methylated a-SiO₂ (SiOCH model) with 2.8 Si-CH₃ and 1.4 OH per nm², reaction O-H* + Ru(EtCp)(dmpd) → O-Ru(EtCp)* + Hdmpd (Ru(EtCp)(dmpd) = (2,4-dimethylpentadienyl)(ethylcyclopentadienyl)ruthenium) at a full inhibitor layer of bis(dimethylamino)dimethylsilane (bound by SiMe2(NMe2)2 + H* → SiC4H12N* + C2H7N; 0.7 per nm²), in-plane cell area 1.45 nm², pressure of the gas 10 Pa by transition-state theory on r2SCAN+rVV10 (remark: not checked against measurements; from a constrained structure, not a true saddle; one patch of a glass that a learned potential made; the slab may have a lower form; the top may be a constrained point on the way into the layer; with estimated vibrations) => Arrhenius activation energy at 250 °C, relative to the adsorbed state 1.83 eV, lg(A/s⁻¹) for the forward reaction of the adsorbed reactant, T = 250 °C 13.7, log10 k_fwd (k_fwd in s⁻¹, adsorbed reactant) at 250 °C -4.0, log10 of the back-reaction rate constant in s⁻¹ at 250 °C 5.1, log10 of the reactive uptake coefficient at 250 °C -17.4
amorphous Si₃N₄ with surface densities of 4.3 NH₂ and 4.3 NH per nm², reaction N-H* + HfCp(NMe2)3 → N-Hf(C5H5)(NMe2)2* + HNMe2 (HfCp(NMe2)3 = (cyclopentadienyl)tris(dimethylamido)hafnium) at a full inhibitor layer of butanal (bound by butanal → C4H8O*; 0.9 per nm²), in-plane cell area 1.16 nm², pressure of the gas 10 Pa by transition-state theory on r2SCAN+rVV10 (remark: not checked against measurements; its edge-sharing tetrahedra may be unusually reactive; one patch of a glass that a learned potential made; the slab has a lower form; with estimated vibrations) => Arrhenius activation energy at 250 °C, relative to the adsorbed state 0.70 eV, lg(A/s⁻¹) for the forward reaction of the adsorbed reactant, T = 250 °C 11.1, log10 k_fwd (k_fwd in s⁻¹, adsorbed reactant) at 250 °C 4.3, log10 of the back-reaction rate constant in s⁻¹ at 250 °C 9.5, log10 of the reactive uptake coefficient at 250 °C -4.6
clean W(110) surface, reaction MoCl5 → MoCl4* + Cl* at a full inhibitor layer of pyridine (bound by pyridine → C5H4N* + ½ H2; 4.7 per nm²), in-plane cell area 1.48 nm², pressure of the gas 10 Pa by transition-state theory on optB88-vdW//r2SCAN+rVV10 (remark: not checked against measurements; each molecule is taken to wait as the bound ion; from a constrained structure, not a true saddle; the adsorbed precursor is ionized, so this holds only at about one per cell; the inhibitors move aside, over an unknown barrier; the top may be a constrained point on the way into the layer; with estimated vibrations) => Arrhenius activation energy at 400 °C, relative to the adsorbed state 0.92 eV, log10 k_fwd (k_fwd in s⁻¹, adsorbed reactant) at 400 °C 5.3, log10 of the forward rate per site in s⁻¹ at 400 °C, ignoring the reverse reaction 4.1